| crystal | space group | functional | energy relative to the P3m1 order with 100% unlike pairs [meV/atom] |
|---|---|---|---|
| Ce2NOCl | P2/m | PET-OMat-S (machine-learned potential) | -0.800 |